{"compound": "V2Fe3Al", "space_group": "P4/mmm", "method": "r²SCAN", "aggregate shear-wave velocity V_S [km s⁻¹]": 4.145, "Debye temperature from elastic constants [K]": 604.4}
{"compound": "orthorhombic Zn₂Cd₂SSe₂Te", "space_group": "Amm2", "method": "PET-OMAD-S (machine-learned potential)", "aggregate shear-wave velocity V_S [km s⁻¹]": 1.906, "Debye temperature from elastic constants [K]": 215.9}
{"compound": "monoclinic Sr₄Zn₂SbP₃", "space_group": "Cm", "method": "MACE-MPA-0 (machine-learned potential)", "aggregate shear-wave velocity V_S [km s⁻¹]": 2.214, "Debye temperature from elastic constants [K]": 244.8}
{"compound": "rhombohedral MnNi₃TeSe₃", "space_group": "R3m", "method": "MACE-MPA-0 (machine-learned potential)", "aggregate shear-wave velocity V_S [km s⁻¹]": 1.638, "Debye temperature from elastic constants [K]": 200.7}